We ran GGA-PBE on VNb3Ti2N6 (space group P3m1) and found that its density of states within about 0.4 eV of the Fermi level is 0.498 states/eV per atom.
We ran r2SCAN+rVV10 on TaMo2TiS8 (space group Pmm2) and found that its density of states within about 0.4 eV of the Fermi level is 0.445 states/eV per atom.
When TaHfSi8C10 (space group Cm) is calculated with GGA-PBE, the density of states within about 0.4 eV of the Fermi level is 0.153 states/eV per atom.
When Ni8CoFe3 (space group P2/m) (+3% biaxial strain parallel to (010), zero out-of-plane strain) is calculated with r²SCAN, the density of states within about 0.4 eV of the Fermi level is 0.552 states/eV per atom, the spin polarisation near the Fermi level is -47.26 % and the largest spin moment on one atom is 3.164 μB.
We ran rSCAN on PdCu5Sn6 (space group P-3m1) and found that its density of states within about 0.4 eV of the Fermi level is 0.319 states/eV per atom.
When SnRu2Sr3O9 (space group P4/mmm) is calculated with GGA-PBE, the density of states within about 0.4 eV of the Fermi level is 0.314 states/eV per atom, the spin polarisation near the Fermi level is -19.23 % and the largest spin moment on one atom is 1.416 μB.
We ran GGA-PBE on Ba2SbVO6 (space group P4/mmm) (spin polarization neglected) (remark: doubtful: the average over energy may be far from the value at the Fermi level itself, and can even change the other way) and found that its density of states within about 0.4 eV of the Fermi level is 0.407 states/eV per atom.
We ran GGA-PBEsol on Re3O4 (space group R-3m) (under an applied pressure of 6 GPa) and found that its density of states within about 0.4 eV of the Fermi level is 0.443 states/eV per atom.